We ran r²SCAN on HSE06 geometries on a sulfur-on-oxygen substitution complexed with a silicon-on-hafnium substitution in monoclinic HfO2 (charge -1, spin 1/2, on the O site with 4 Hf at a mean 2.20 Å, about C1 symmetry, nucleus: Hf with 6 O at 2.03 to 2.21 Å and 1 S at 2.50 Å, 4.33 Å from the atom with the most spin) (remark: this charge is never the stable one; the isotropic part lacks core polarization) and found that its ¹⁷⁷Hf Fermi contact hyperfine interaction is 38.7 MHz and its dipolar ¹⁷⁷Hf hyperfine coupling constant T (A∥ = a_iso + 2T) is 4.32 MHz.